* Sc2TaNbO8 (Cmmm, no. 65), periodic 2/2 multilayer: PBE average nearest-neighbor distance around Ta (CN = 6) 2.009 Å